With r2SCAN+rVV10, we obtain for C8H22I4N2Pb (P2_1/c, monoclinic) an average Bader volume per N atom of 13.2 Å^3, an average Bader volume per H atom of 6.2 Å^3, an average Bader volume per Pb atom of 26.4 Å^3, an average Bader volume per C atom of 8.4 Å^3 and an average Bader volume per I atom of 53.1 Å^3. Calculations on IP7Ra2 (P2_1/m, monoclinic) with r2SCAN+rVV10 yield an average Bader volume per Ra atom of 31.4 Å^3, an average Bader volume per P atom of 24.7 Å^3 and an average Bader volume per I atom of 44.2 Å^3. With r²SCAN, we obtain for Cr4MnRh15 (P4/mmm, tetragonal) an average Bader volume per Cr atom of 9.6 Å^3, an average Bader volume per Mn atom of 9.9 Å^3 and an average Bader volume per Rh atom of 14.9 Å^3. With r²SCAN, we obtain for MgNiRhSn (F-43m, cubic) an average Bader volume per Mg atom of 5.2 Å^3, an average Bader volume per Ni atom of 15.4 Å^3, an average Bader volume per Rh atom of 21.3 Å^3 and an average Bader volume per Sn atom of 18.2 Å^3. With r²SCAN, we obtain for Fe2Ti3V (P4/mmm, tetragonal) an average Bader volume per Ti atom of 10.4 Å^3, an average Bader volume per V atom of 16.9 Å^3 and an average Bader volume per Fe atom of 17.1 Å^3. Calculations on CuLaMg (P-62m, hexagonal) with r²SCAN yield an average Bader volume per La atom of 26.3 Å^3, an average Bader volume per Mg atom of 10.9 Å^3 and an average Bader volume per Cu atom of 34.4 Å^3. Calculations on UTeF (P-6m2) with r²SCAN yield an average Bader volume per U atom of 21.2 Å^3, an average Bader volume per Te atom of 37.0 Å^3 and an average Bader volume per F atom of 12.0 Å^3. Calculations on F4FeMg (C2/c, monoclinic) with r2SCAN+U yield an average Bader volume per Mg atom of 4.6 Å^3, an average Bader volume per Fe atom of 9.9 Å^3 and an average Bader volume per F atom of 13.2 Å^3. Calculations on Sr2Au2Sn (Immm) with r²SCAN yield an average Bader volume per Sr atom of 19.9 Å^3, an average Bader volume per Au atom of 31.1 Å^3 and an average Bader volume per Sn atom of 35.3 Å^3. Calculations on Ge3Ni4SnSr2 (P-4m2, tetragonal) with r²SCAN yield an average Bader volume per Sr atom of 17.4 Å^3, an average Bader volume per Ni atom of 16.0 Å^3, an average Bader volume per Sn atom of 21.5 Å^3 and an average Bader volume per Ge atom of 20.1 Å^3. Calculations on C3Ge3Nb4Zr2 (C2/c, monoclinic) with r²SCAN yield an average Bader volume per Zr atom of 13.0 Å^3, an average Bader volume per Nb atom of 13.4 Å^3, an average Bader volume per Ge atom of 21.1 Å^3 and an average Bader volume per C atom of 12.3 Å^3. Calculations on Ra2LaPtO6 (Fm-3m) with r²SCAN yield an average Bader volume per Ra atom of 26.4 Å^3, an average Bader volume per La atom of 17.1 Å^3, an average Bader volume per Pt atom of 11.6 Å^3 and an average Bader volume per O atom of 13.5 Å^3.